First-principles data

r2SCAN+rVV10 run on H-terminated Si(111) (one H per surface Si atom), etch step (*Si)3Si• + BCl3(g) → (*Si)3SiCl + BCl2(g) (the dangling bond taking Cl from BCl3), 1.15 nm² cell (remark: its k-points omit Γ, so the gap may be too wide) finished: lowest unoccupied level of the slab (after the step, with any gaseous product gone, relative to vacuum) = -3.83 eV